- amorphous Si3N4 with 4.3×10¹⁴ cm⁻² NH2 and 4.3×10¹⁴ cm⁻² NH, C6H6 adsorbed, 1.16 nm² supercell, gas pressure 10 Pa: transition-state theory on optB88-vdW//r2SCAN+rVV10 (remark: not checked against measurements; one patch of a glass that a learned potential made; the slab has a lower form) base-10 logarithm of the equilibrium fractional coverage of the intact adsorbate at 250 °C, without reactions -5.8
- unsupported 8-cation-layer HfO2 (011) slab cleaved from the monoclinic P21/c phase, 3 substitutional (NH)_O per 37 Å² of each surface: r2SCAN+rVV10 (remark: not checked against measurements) surface energy (mean of both faces, relative to the crystal and free NH3 and H2O at 0 K) 3.18 J/m², relative energy ΔE with the bulk m-phase (P21/c) and isolated NH3 and H2O at 0 K as reference states 924.3 meV per cation, surface functionalization energy per O replaced by NH (from the bare film, reactant NH3, byproduct H2O, negative if downhill) 0.926 eV
- gaseous MoCpCl(CO)⁺, doublet, cation of: carbonylchloro(cyclopentadienyl)molybdenum: ωB97M-V//ωB97X-D3(BJ) (remark: a ground state's spin is unsure) Eel(quartet) − Eel(doublet) 0.14 eV
- low-density amorphous InGaZnO4 (5.53 g/cm³), O atom (bonded to 1 In, 1 Ga and 1 Zn; 2.73 Å from the defect) at an O vacancy holding one H (charge +1; as H on metal; the missing O was bonded to 1 In and 2 Ga; nearest metals Ga at 1.8 Å, Ga at 1.8 Å, In at 2.2 Å, Zn at 3.4 Å and In at 3.4 Å): HSE06 on r2SCAN geometries (remark: such values missed their lab check; a learned potential made the glass) electric quadrupole coupling constant C_Q of the O-17 nucleus 5.98 MHz
- the gas-phase dissociation Fe(CO)3(PH3) → Fe(CO)3 + PH3: PBE0-D3(BJ)//ωB97X-D3(BJ) (remark: not checked against measurements; a ground state's spin is unsure) bond dissociation energy D_0 1.22 eV
- baddeleyite-type (P21/c) ZrO2 with Si substituting 6.25% of the cations and uncompensated vacancies on 1.56% of the O sites, fully relaxed Zr30Si2O63 supercell, one special quasi-random structure: LDA (remark: not checked against measurements) energy difference from the polar Pca2_1 phase, E − E(Pca2_1) -33.4 meV per formula unit
- epitaxial Os strained to the in-plane lattice of Fe(110): rev-vdW-DF2 (remark: the same calculation in r2SCAN+rVV10 missed its lab check on wetting; a layer relaxed to another structure in this method) per-atom energy of deposited monolayer 1 relative to the unstrained bulk metal (negative if the film wets the substrate) 0.78 eV, energy cost per atom of growing monolayer 2 from strain-free bulk metal 1.33 eV, energy cost per atom of growing monolayer 3 from strain-free bulk metal 1.09 eV, change in surface energy on adding the first monolayer, relative to the bulk metal 2.25 J/m², first-layer binding energy per atom with respect to isolated gas-phase atoms (positive if bound) 7.93 eV, energy change per atom on swapping the first monolayer with the substrate's outermost layer 0.29 eV
- Pt2Si in I4/mmm, (101)-oriented surface, outer planes as cut: Pt/Pt/Si/Pt at depths of 0.0/1.7/2.5/3.3 Å, axes: 4.0 × 4.0 × 6.0 Å: rev-vdW-DF2 (remark: not checked against measurements) surface energy (at mid-range chemical potentials) 2.66 J/m², surface energy (Si-poor limit) 2.25 J/m², surface energy (Si-rich limit) 3.07 J/m²